{"compound": "α-cristobalite SiO2(101) with 4.9 single silanols per nm²", "system": "band of the Si-O stretch of OH bonded to Si (mixed with the bend of OH bonded to Si; motion of the slab's own bonds; 5 modes per cell) at the reacting site before the step O-SiMe3* + ZrCl4 → O-ZrCl3* + SiMe3Cl (earlier: SiMe3(NMe2) binds at O-H and loses NMe2 as HNMe2), 1.6 nm² cell", "method": "rev-vdW-DF2", "remark": "such values missed their lab check in r2SCAN+rVV10", "mean harmonic wavenumber weighted by IR intensity [cm⁻¹]": 895}
{"compound": "the reaction AlH(CH3)2* → AlH(CH3)* + CH3* on Al-terminated θ-CuAl2(001) precovered with 6.8 I per nm²", "system": "1.46 nm² cell", "method": "rev-vdW-DF2", "remark": "this method missed its lab check on clean surfaces' barriers; the surface itself rearranges", "ETS − E(separately adsorbed products) [eV]": 0.94, "ETS − E(gas-phase reactant) [eV]": -0.15}
{"compound": "gaseous IF", "system": "name: iodine monofluoride", "method": "binary-encounter-Bethe (BEB) theory on G0W0 levels//ωB97X-D3(BJ)", "remark": "this method missed its lab check", "maximum total electron-impact ionization cross section [Å²]": 5.93}
{"compound": "cyclo[C(CO)CHCHCHCH] adsorbed on Pt(111)", "method": "detailed balance with unit sticking on r²SCAN+rVV10//rev-vdW-DF2", "remark": "the same calculation in rev-vdW-DF2 missed its lab check on binding energies", "log10 of the desorption rate constant in s⁻¹ at 200 °C": -20.4, "log10 of the desorption rate constant in s⁻¹ at 300 °C": -13.4, "log10 of the desorption rate constant in s⁻¹ at 400 °C": -8.6}
{"compound": "amorphous gallium zinc oxide with an atomic Ga:Zn ratio of 1:2", "system": "O atom (bonded to 1 Ga and 3 Zn; 2.72 Å from the defect) at interstitial H (charge -1; as H on metal; nearest metals Zn at 1.7 Å, Zn at 1.7 Å, Zn at 2.6 Å, Ga at 2.7 Å and Zn at 2.7 Å)", "method": "HSE06 on r²SCAN geometries", "remark": "such values missed their lab check; a learned potential made the glass; usually not the lowest form at this charge", "¹⁷O quadrupole coupling C_Q (eQV_zz/h) [MHz]": 2.08}
{"compound": "a free-standing (-111) film of 6 cation layers cut from monoclinic (P21/c) Hf0.5Zr0.5O2", "system": "Hf and Zr in alternate planes, bare, doped with 2 In for Hf and 1 O vacancy per 44 Å² cell, dopants in the second cation layer", "method": "r²SCAN+rVV10", "remark": "not checked against measurements; includes a move of the O vacancy to the surface; the k-mesh can miss a band edge", "ionization energy (IE) on the side nearer the dopant atoms [eV]": 6.07, "ionization energy (IE) on the side opposite the dopants [eV]": 6.82, "electron affinity χ on the dopant side [eV]": 2.74, "electron affinity χ on the far side of the film [eV]": 3.50, "calculated Eg (counting any surface states) [eV]": 3.32}
{"compound": "a single N adatom on bare NiAl(110)", "method": "r²SCAN+rVV10", "remark": "not checked against measurements", "E_ads (vs. isolated atom, negative = bound) [eV]": -5.338}
{"compound": "the reaction MeCpH* → (MeCp)* + H* on Rh(100)", "system": "MeCpH: 1-methylcyclopentadiene", "method": "optB88-vdW//rev-vdW-DF2", "remark": "not checked against measurements", "reaction energy with each species adsorbed separately [eV]": -0.70}